First-principles data

Calculations on Cs2KCoCl6 [Immm] with r²SCAN+U+rVV10 yield an effective mass of electrons along the crystallographic b axis of 21 mₑ and a me* along c of 25 mₑ. Calculations on Sr2TiF7 [P21/c] with r²SCAN+U yield an effective electron mass at 12° to the a direction of 48 mₑ. Calculations on CaIn2SnO6 [R3] with r²SCAN yield an effective mass of electrons in the (001) plane of 0.27 mₑ and a me* along c of 0.29 mₑ. With r²SCAN+rVV10, we obtain for Ca3PbBr6Cl2 [No. 12] an effective mass of electrons along the crystallographic b axis of 0.44 mₑ, an effective electron mass at 7° to the a direction of 1.4 mₑ and an electron effective mass in a direction tilted 7 degrees from the perpendicular to the ab plane of 2.9 mₑ. Calculations on Cs3Rb(O2)4 [No. 121] with r²SCAN+rVV10 yield an effective mass of electrons in the (001) plane of 18 mₑ. Calculations on CaAg2SiF8 [No. 10] with r²SCAN yield a me* along c of 0.62 mₑ, an effective mass of electrons along the crystallographic b axis of 0.63 mₑ and an electron effective mass m* parallel to the reciprocal axis a* of 0.72 mₑ. Calculations on Tl3Ge2Cl7 [No. 139] with r²SCAN+rVV10 yield an effective mass of electrons in the (001) plane of 0.20 mₑ. Calculations on SbSeI [No. 11] with r²SCAN+rVV10 yield an effective mass of electrons along the crystallographic b axis of 0.17 mₑ, an electron mass 20° off the [10−1] direction of 0.23 mₑ and an electron effective mass in a direction tilted 22 degrees from the perpendicular to the ab plane of 1.1 mₑ. With r²SCAN, we obtain for Pa2AmO7 [No. 166] an effective mass of electrons in the (001) plane of 7.6 mₑ. With r²SCAN, we obtain for CsNaZnH4 [No. 11] an electron effective mass m* along a direction tilted 17° from the reciprocal axis a* of 0.39 mₑ, an effective mass of electrons along the crystallographic b axis of 1.3 mₑ and an electron effective mass at 17° from the c axis of 1.4 mₑ. With r²SCAN+rVV10, we obtain for Cs2CuCl3F [No. 71] an effective mass of electrons along the crystallographic a axis of 0.53 mₑ and a me* along c of 14 mₑ. Calculations on BaBi2O4 [No. 12] with r²SCAN+rVV10 yield an effective mass of electrons along the crystallographic b axis of 0.26 mₑ, a me* along c of 0.56 mₑ and an electron effective mass m* parallel to the reciprocal axis a* of 2.5 mₑ. With r²SCAN+U, we obtain for Ca4MnFe3O10 [P21/c] an effective mass of electrons along the crystallographic a axis of 0.42 mₑ and an effective mass of electrons along the crystallographic b axis of 0.51 mₑ. With r²SCAN+U, we obtain for MnScInF6 [P312] an effective mass of electrons in the (001) plane of 0.75 mₑ and a me* along c of 0.59 mₑ. Calculations on C34H35N3O2 [No. 1] with r²SCAN+rVV10 yield an electron effective mass m* along a direction tilted 5° from the reciprocal axis a* of 5.6 mₑ and an electron effective mass m* along a direction tilted 5° from the reciprocal axis b* of 22 mₑ. With r²SCAN+U, we obtain for FeV2O6 [No. 12] an effective mass of electrons along the crystallographic b axis of 2.5 mₑ and an effective mass of electrons along the crystallographic a axis of 8.2 mₑ. Calculations on Sr3ZnTa2O9 [No. 164] with r²SCAN yield an effective mass of electrons in the (001) plane of 0.76 mₑ and a me* along c of 1.2 mₑ. Calculations on Rb3Pr2TbS6 [No. 12] with r²SCAN+rVV10 yield an effective mass of electrons along the crystallographic b axis of 0.51 mₑ, an effective electron mass at 2° to the a direction of 0.52 mₑ and an electron effective mass in a direction tilted 2 degrees from the perpendicular to the ab plane of 0.71 mₑ. Calculations on K3UNb2O9 [P-3m1] with r²SCAN+U yield an effective mass of electrons in the (001) plane of 1.0 mₑ and a me* along c of 1.8 mₑ. Calculations on NaGaSiS4 [No. 63] with r²SCAN yield a me* along c of 0.16 mₑ, an effective mass of electrons along the crystallographic a axis of 1.1 mₑ and an effective mass of electrons along the crystallographic b axis of 1.2 mₑ. Calculations on Ni2PtS6 [No. 12] with r²SCAN+rVV10 yield an effective electron mass along c* of 0.43 mₑ, an effective mass of electrons along the crystallographic b axis of 0.77 mₑ and an effective mass of electrons along the crystallographic a axis of 0.82 mₑ. With r²SCAN+rVV10, we obtain for C11H18N4O5SZn [No. 2] an effective mass of electrons along the crystallographic a axis of 1.2 mₑ, an electron effective mass in a direction tilted 9 degrees from the perpendicular to the ab plane of 14 mₑ and an electron effective mass m* along a direction tilted 7° from the reciprocal axis b* of 17 mₑ. With r²SCAN+rVV10, we obtain for MnN2F2 [No. 12] an effective mass of electrons along the crystallographic b axis of 1.4 mₑ, an effective mass of electrons along the crystallographic a axis of 3.2 mₑ and an effective electron mass along c* of 26 mₑ. With r²SCAN, we obtain for SrCdPF [P4/nmm] an effective mass of electrons in the (001) plane of 0.24 mₑ and a me* along c of 0.43 mₑ. With r²SCAN, we obtain for α-CsHF2 an effective mass of electrons in the (001) plane of 0.47 mₑ and a me* along c of 0.69 mₑ. Calculations on double perovskite Pb2MnWO6 [No. 62] with r²SCAN+U yield an effective mass of electrons along the crystallographic b axis of 2.3 mₑ and a me* along c of 3.1 mₑ. With r²SCAN, we obtain for LiPF6 [No. 148] an effective mass of electrons in the (001) plane of 0.80 mₑ and a me* along c of 0.76 mₑ. Calculations on NaTl(BH4)2 [R-3m] with r²SCAN yield an effective mass of electrons in the (001) plane of 0.86 mₑ and a me* along c of 0.56 mₑ. With r²SCAN+U, we obtain for RbIn2CrF6 [No. 58] an effective mass of electrons along the crystallographic b axis of 1.1 mₑ, an effective mass of electrons along the crystallographic a axis of 1.4 mₑ and a me* along c of 1.6 mₑ. Calculations on La2SnI2 [No. 164] with r²SCAN+rVV10 yield an effective mass of electrons in the (001) plane of 0.28 mₑ and a me* along c of 0.87 mₑ. Calculations on Ba2CrZrO6 [No. 139] with r²SCAN+U yield an effective mass of electrons in the (001) plane of 0.53 mₑ. Calculations on SrGeO3 [No. 19] with r²SCAN yield a me* along c of 0.41 mₑ, an effective mass of electrons along the crystallographic a axis of 0.43 mₑ and an effective mass of electrons along the crystallographic b axis of 0.44 mₑ.